First-principles data

Formula	Space group	expt.	Functional	Formation energy [eV per atom]
Al(OH)₃ (alumina trihydrate)	P-1, #2	Al(OH)3 (phase not stated): formation enthalpy = -1.891 eV/atom (298 K)	r2SCAN+D4	-1.89